compound; symmetry; case; lab value; functional; remark; result
MgAl2ZrO6; P4/mmm; -; -; DFT (PBEsol); -; "crystal density 4.657 g/cm^3; mean NN distance 1.949 Å; cell parameter a 3.597 Å; length of lattice vector c 7.317 Å; avg. NN distance at the Mg site (12 neighbors) 2.652 Å"
TaTiSi2; Cmmm; -; -; DFT (PBE); -; "crystal density 7.709 g/cm^3; mean NN distance 2.579 Å; cell parameter a 3.572 Å; b 4.560 Å; length of lattice vector c 7.539 Å; avg. NN distance at the Ta site (12 neighbors) 2.839 Å"
PtTi3Si4; Amm2; -; -; DFT (PBEsol); -; "crystal density 6.566 g/cm^3; mean NN distance 2.561 Å; cell parameter a 3.358 Å; b 6.246 Å; length of lattice vector c 10.88 Å; first-shell ⟨d⟩ at the Ti site 2.712 Å"
Ni2AgCuAl2; Amm2; -; -; DFT (PBEsol); -; "crystal density 6.380 g/cm^3; mean NN distance 2.416 Å; cell parameter a 4.015 Å; b 5.201 Å; length of lattice vector c 8.543 Å; first-shell ⟨d⟩ at the Al site 2.541 Å"
PbTeO3; P2_1/m; -; PbTeO3 (tetragonal): density = 7.531 g/cm³ (calculated from X-ray cell); DFT (PBEsol); -; "crystal density 7.467 g/cm^3; cell parameter a 4.298 Å; b 5.655 Å; length of lattice vector c 7.019 Å; β angle of the conventional unit cell 93.75 degrees; avg. NN distance at the Pb site (7 neighbors) 2.656 Å"
Li7VO6; R3; -; -; DFT (PBEsol); -; "crystal density 2.718 g/cm^3; mean NN distance 1.886 Å; cell parameter a 5.455 Å; length of lattice vector c 13.91 Å; avg. NN distance at the V site (6 neighbors) 1.908 Å"
MoPtS4; C2/m; -; -; r2SCAN+rVV10; -; "crystal density 6.174 g/cm^3; mean NN distance 2.405 Å; cell parameter a 12.27 Å; b 3.400 Å; length of lattice vector c 6.187 Å; β angle of the conventional unit cell 119.1 degrees"
Hf2NbN3; P-3m1; -; -; DFT (PBE); -; "crystal density 11.96 g/cm^3; mean NN distance 2.232 Å; cell parameter a 3.187 Å; length of lattice vector c 7.764 Å; avg. NN distance at the Nb site (6 neighbors) 2.257 Å"
FeF2; P4_2/mnm; -; density = 4.28 g/cm³ (rutile), a = 4.697, c = 3.309 Å (rutile); DFT (PBEsol); -; "crystal density 4.386 g/cm^3; mean NN distance 1.969 Å; cell parameter a 4.638 Å; length of lattice vector c 3.304 Å; avg. NN distance at the Fe site (6 neighbors) 2.062 Å"
MgIn2H8; P-3m1; -; -; rev-vdW-DF2; -; "crystal density 2.688 g/cm^3; mean NN distance 1.785 Å; cell parameter a 5.529 Å; length of lattice vector c 6.113 Å; avg. NN distance at the In site (4 neighbors) 1.779 Å"
GeO2; P4_2/nmc; -; GeO2 (phase not stated): density = 4.228 g/cm³ (given as specific gravity); PBE+D3(BJ); -; "crystal density 4.900 g/cm^3; mean NN distance 1.800 Å; cell parameter a 3.058 Å; avg. NN distance at the O site (2 neighbors) 1.800 Å"
Cd6S5Se; P3m1; -; -; DFT (PBE); -; "crystal density 4.777 g/cm^3; mean NN distance 2.570 Å; cell parameter a 4.214 Å; length of lattice vector c 20.65 Å; avg. NN distance at the Cd site (4 neighbors) 2.582 Å"
Sn2SSe; Pmn2_1; -; -; rev-vdW-DF2; -; "crystal density 5.578 g/cm^3; mean NN distance 2.716 Å; cell parameter a 4.108 Å; b 11.46 Å; length of lattice vector c 4.406 Å; avg. NN distance at the Sn site (3 neighbors) 2.746 Å"
NaSb; P4/mmm; -; NaSb (monoclinic, P21/c): density = 4.03 g/cm³ (calculated density); DFT (PBEsol); -; "crystal density 4.762 g/cm^3; mean NN distance 3.240 Å; cell parameter a 3.240 Å; length of lattice vector c 4.810 Å; avg. NN distance at the Sb site (12 neighbors) 3.294 Å"
zinc-blende SiGe; F-43m; -; -; DFT-LDA; -; "crystal density 3.993 g/cm^3; mean NN distance 2.387 Å; cell parameter a 5.513 Å; minimum nearest-neighbour distance for Si 2.387 Å"
AgSn2; I4/mmm; -; -; DFT (PBEsol); -; "crystal density 8.433 g/cm^3; mean NN distance 3.011 Å; cell parameter a 3.217 Å; length of lattice vector c 13.13 Å; avg. NN distance at the Sn site (12 neighbors) 3.234 Å"
Bi4P2Te5Se; P3m1; -; -; PBE+D3(BJ); -; "crystal density 7.676 g/cm^3; mean NN distance 2.926 Å; cell parameter a 4.185 Å; length of lattice vector c 23.03 Å; first-shell ⟨d⟩ at the P site 2.815 Å"
B2 FeCo; Pm-3m; -; density = 8.23 g/cm³ (wairauite, calculated from X-ray cell), a = 2.856 Å (wairauite); DFT (PBE); -; "crystal density 8.308 g/cm^3; mean NN distance 2.461 Å; cell parameter a 2.841 Å; avg. NN distance at the Fe site (8 neighbors) 2.461 Å"
Sc2Y3GaN6; P4mm; -; -; DFT (PBE); -; "crystal density 5.396 g/cm^3; mean NN distance 2.221 Å; cell parameter a 3.361 Å; length of lattice vector c 13.90 Å; avg. NN distance at the Y site (6 neighbors) 2.387 Å"
CuSnO3; C2/m; -; -; DFT (PBE); -; "crystal density 5.737 g/cm^3; mean NN distance 1.994 Å; cell parameter a 12.71 Å; b 3.196 Å; length of lattice vector c 6.906 Å; β angle of the conventional unit cell 108.2 degrees"
Cr4N3; I4/mmm; -; -; DFT (PBEsol); doubtful; "crystal density 6.698 g/cm^3; mean NN distance 1.973 Å; cell parameter a 3.975 Å; length of lattice vector c 7.846 Å; first-shell ⟨d⟩ at the Cr site 1.986 Å"
Na2SnMoO6; R-3; -; -; DFT (PBEsol); -; "crystal density 5.056 g/cm^3; mean NN distance 2.012 Å; cell parameter a 5.481 Å"
cubic Nb3Sn; -; -; density = 8.92 g/cm³, a = 5.292 Å (β-W type, sintered at 1000 C); DFT (PBE); -; "crystal density 8.784 g/cm^3; mean NN distance 2.737 Å; cell parameter a 5.316 Å; avg. NN distance at the Sn site (12 neighbors) 2.972 Å"
rock salt KF; -; -; density = 2.481 g/cm³ (cubic), a = 5.347 Å (298 K); DFT (PBEsol); -; "crystal density 2.583 g/cm^3; mean NN distance 2.653 Å; cell parameter a 5.306 Å; avg. NN distance at the K site (6 neighbors) 2.653 Å"
Mn3AlC; Pm-3m; -1.6% uniaxial strain along [110]; -; DFT (PBE); -; "crystal density 6.213 g/cm^3; mean NN distance 2.044 Å; min. Al–1NN distance 2.644 Å; longest Al bond length in the first coordination shell 2.705 Å; mean lateral strain ε_lat 0.440 %"
Mn3CoNi8; Pmmm; -; -; DFT (PBEsol); -; "crystal density 8.955 g/cm^3; mean NN distance 2.462 Å; cell parameter a 3.485 Å; b 3.525 Å; length of lattice vector c 10.46 Å; avg. NN distance at the Mn site (12 neighbors) 2.475 Å"
CdTe; I-4m2; -; CdTe (F-43m): density = 5.86 g/cm³ (300 K); DFT (PBEsol); -; "crystal density 7.478 g/cm^3; cell parameter a 5.652 Å; length of lattice vector c 3.337 Å; avg. NN distance at the Cd site (6 neighbors) 3.077 Å"
Hg6S5Se; P-4m2; -; -; DFT (PBEsol); -; "crystal density 7.704 g/cm^3; mean NN distance 2.555 Å; cell parameter a 4.187 Å; length of lattice vector c 17.74 Å; avg. NN distance at the Hg site (4 neighbors) 2.563 Å"
diamond cubic Si; -; -; density = 2.33 g/cm³ (cubic, 298 K), a = 5.431 Å (cubic (FCC lattice)); DFT (PBE); -; "crystal density 2.282 g/cm^3; mean NN distance 2.368 Å; cell parameter a 5.468 Å; avg. NN distance at the Si site (4 neighbors) 2.368 Å"
In2ScTiO6; I4/m; -; -; DFT (PBE); -; "crystal density 5.693 g/cm^3; mean NN distance 2.046 Å; cell parameter a 5.605 Å; length of lattice vector c 7.771 Å; avg. NN distance at the In site (8 neighbors) 2.577 Å"
B2 TiRu; Pm-3m; -; a = 3.067 Å (B2); DFT (PBEsol); -; "crystal density 8.749 g/cm^3; mean NN distance 2.638 Å; cell parameter a 3.046 Å; avg. NN distance at the Ti site (8 neighbors) 2.638 Å"
GaB3N3P; P3m1; -; -; PBE+D3(BJ); -; "crystal density 3.376 g/cm^3; mean NN distance 1.695 Å; cell parameter a 2.831 Å; length of lattice vector c 12.41 Å; avg. NN distance at the Ga site (3 neighbors) 1.775 Å"